When gaseous GeMe3Et (name: ethyltrimethylgermane) is calculated with G0W0@ωB97X-D3(BJ)//ωB97X-D3(BJ) (remark: not checked against measurements), the binding energy of occupied level 11 counted down from the HOMO, degenerate levels counted once is 20.1 eV, the binding energy of occupied level 12 counted down from the HOMO, degenerate levels counted once is 21.9 eV, the binding energy of occupied level 13 counted down from the HOMO, degenerate levels counted once is 22.7 eV and the binding energy of occupied level 14 counted down from the HOMO, degenerate levels counted once is 24.0 eV.